Simulation summary

3C-SiC crystal (F-43m) with 3.0×10²¹ tellurium atoms per cubic centimeter incorporated on 6.25% of its carbon sites, regularly spaced neutral dopants, constrained to the pristine r2SCAN cell, no SO coupling / DFT (r2SCAN) (remark: not checked against measurements; the Fermi level is uncertain) / εF − εc 1.006 eV
β-Ga2O3 (C2/m) with Cl on 2.78% of the O sites (1.6×10²¹ cm⁻³), periodic array of neutral dopants, site beside 3 Ga (1 of them tetrahedral), at the undoped r2SCAN lattice, site symmetry m, no spin-orbit coupling / LAK on r2SCAN geometries (remark: not checked against measurements) / penetration of the Fermi level into the rigid conduction band of the undoped host filled with as many electrons 1.339 eV / Fermi-level DOS of the undoped crystal in the rigid-band approximation (RBA) at the same electron density n 2.3e+21 per eV per cm³
Zn-site-doped ZnO (P63mc, [Si]/([Si]+[Zn]) = 2.78%, N_Si = 1.2×10²¹ cm⁻³), regularly spaced neutral dopants, constrained to the pristine r2SCAN cell, no SO coupling / HSE06 on r2SCAN geometries (remark: not checked against measurements) / εF − εc 1.725 eV
SnO2 (P42/mnm) with Nb on 6.25% of the Sn sites (1.7×10²¹ cm⁻³), periodic array of neutral dopants, at the undoped r2SCAN lattice, no spin-orbit coupling / DFT (r2SCAN) (remark: not checked against measurements; dopant states pin the Fermi level, so the carrier count is an estimate) / εF − εc 0.603 eV
4H-SiC (P63mc) with P on 1.56% of the Si sites (7.6×10²⁰ cm⁻³), periodic array of neutral dopants, site beside 4 C (quasi-cubic), at the undoped r2SCAN lattice, site symmetry 3m, no spin-orbit coupling / LAK on r2SCAN geometries (remark: not checked against measurements; another form is close in energy, and other methods may prefer it) / penetration of the Fermi level into the rigid conduction band of the undoped host filled with as many electrons 0.284 eV / Fermi-level DOS of the undoped crystal in the rigid-band approximation (RBA) at the same electron density n 5.8e+21 per eV per cm³
As-substituted SnO2 (P42/mnm, Sn-site dopant fraction x = 6.25%, N_As = 1.7×10²¹ cm⁻³), regularly spaced neutral dopants, constrained to the pristine r2SCAN cell, no SO coupling / LAK on r2SCAN geometries (remark: not checked against measurements; the Fermi level is uncertain) / εF − εc 1.330 eV
InGaZnO4 (R3m) with Zr on 11.1% of the Zn sites (1.4×10²¹ cm⁻³), crystal with Ga and Zn in separate layers, periodic array of neutral dopants, at the undoped r2SCAN lattice, no spin-orbit coupling / HSE06 on r2SCAN geometries (remark: not checked against measurements) / penetration of the Fermi level into the rigid conduction band of the undoped host filled with as many electrons 1.896 eV / Fermi-level DOS of the undoped crystal in the rigid-band approximation (RBA) at the same electron density n 3e+21 per eV per cm³
Al-doped InGaZnO4 (R3m, 11.1% of Zn sites substituted, 1.4×10²¹ cm⁻³), layered Ga/Zn ordering, periodically repeated neutral impurities, r2SCAN lattice of the pure host crystal, spin-orbit coupling not included / TASK on r2SCAN geometries (remark: not checked against measurements) / height of the Fermi level above the conduction band bottom in the undoped crystal with the same free-electron density and a uniform neutralising background 1.262 eV
crystalline silicon (Fd-3m) doped to 1.5×10²¹ cm⁻³ with substitutional antimony (3.12 atomic percent), regularly spaced neutral dopants, constrained to the pristine r2SCAN cell, no SO coupling / DFT (r2SCAN) (remark: not checked against measurements) / height of the Fermi level above the conduction band bottom in the undoped crystal with the same free-electron density and a uniform neutralising background 0.350 eV